Task: estimate the the learned potential PET-OMATPES, at its own relaxed structure and not DFT's result for Ca₃U₂O₉ in #165.
Answer: V0 (MLIP-relaxed structure) 15.32 A^3/atom, ML-potential energy of formation for structures optimised with the same potential -3.359 eV/atom and MLIP energy above competing phases (MLIP-relaxed structures) 110 meV per atom

Task: estimate the hybrid DFT (HSE06) result for PbTaF7 in P21/m.
Answer: calculated min. direct gap 6.96 eV